First-principles data

barium indium antimonide BaIn4Sb2 (C2/m), (010) surface plane, 12.7 Å thick film | HISS (remark: doubtful: it includes the strain energy of another functional's geometry) | surface energy per unit area: 0.38 J/m^2
Cu2SnSSe2 (Cmc21) | r2SCAN | heat of formation: -0.35 eV/atom
Ni8Zn3Hg3Ge2 (Amm2) | r2SCAN | electronic DOS in a window of about ±0.4 eV centered on the Fermi energy: 0.546 states/eV per atom
cesium silver oxide Cs3AgO (P63/mmc) | r2SCAN (remark: doubtful) | electron effective mass m*: 0.65 m₀
Sr2Au4InGa3 intermetallic (P-4m2), neutral native Au interstitial, 30-site supercell | r2SCAN+SOC | electronic DOS in a window of about ±0.4 eV centered on the Fermi energy: 0.387 states/eV per atom
Pd2Au3CuSn6 intermetallic (C2/m) | r2SCAN | cell volume per atom: 21.1 Å3/atom
hexagonal perovskite BaNiO3, Si atom occupying an O lattice site, 1/18 substitution | r2SCAN+rVV10 | total spin magnetic moment of the cell: 4 Bohr magnetons | largest local magnetic moment (spin contribution): 0.804 Bohr magnetons
Ca2RuZn3 intermetallic (R-3m), neutral Ca-on-Ru antisite defect, 24-site supercell | HSE06 | electronic DOS in a window of about ±0.4 eV centered on the Fermi energy: 0.434 states/eV per atom